Calculated properties

- gas-phase dissociative ionization e⁻ + GaBr3(SMe2) → GaBr2(SMe2) + Br⁺ + 2 e⁻: CCSD(T)//ωB97X-D3(BJ) (remark: not checked against measurements) 0 K thermochemical threshold energy 15.46 eV
- the gas-phase dissociative ionization e⁻ + SiF3(iPr-amd) → SiF3⁺ + iPr-amd + 2 e⁻, iPr-amd: N,N'-diisopropylacetamidinato: B2GP-PLYP-D3(BJ)//ωB97X-D3(BJ) (remark: not checked against measurements) 0 K thermochemical threshold energy 13.95 eV